compound & symmetry & functional & result \\
\hline
V4Mo2Ge3C3 & C2/c & r2SCAN & DOS at the Fermi level 0.66 per eV per atom \\
CsCeCuS3 & Cmcm & r²SCAN+rVV10 & electron DOS effective mass 16 m_0; 300 K effective density of conduction-band states NC 1.6e+21 per cm³; energy separation to the next conduction band 0.00 eV; hole effective mass 2.0 m_0; hole DOS mass mdh 2.4 m_0; effective density of states at the valence band edge at 300 K 9.3e+19 per cm³ \\
BiF3 & Cmcm & r²SCAN shifted to the HSE06 gap+SOC & direct optical absorption onset E_onset at 1 μm⁻¹ 5.52 eV; calculated onset energy in excess of the band gap Eg 0.00 eV; direct optical absorption onset E_onset at 10 μm⁻¹ 5.68 eV; direct optical absorption coefficient α at λ = 589 nm 0.00 per μm; theoretical maximum power conversion efficiency of a 0.5 μm thick solar cell from direct absorption 0.0 % \\
CrPt2Cu & I4/mmm & r2SCAN & size of the Cu NMR quadrupolar coupling CQ 11.3 MHz; highest-frequency Cu NQR line 5.65 MHz \\
Ca3ZnAl3 & C2/m & r2SCAN & elastic constant C11 76.5 GPa; elastic constant C12 28.1 GPa; elastic constant C13 26.6 GPa; elastic constant C22 66.1 GPa; elastic constant C23 31.3 GPa; elastic constant C33 77.0 GPa \\
Cs5TaS4Br2 & Amm2 & r²SCAN+SOC & SOC-induced valence-band spin splitting 3 meV; CB spin splitting 0.00 meV \\
Rb2KMg2F7 & I4/mmm & r2SCAN & cell volume per atom 14.7 Å^3/atom \\
SrInP & Pnma & HSE06 & calculated VBM–CBM gap 0.00 eV \\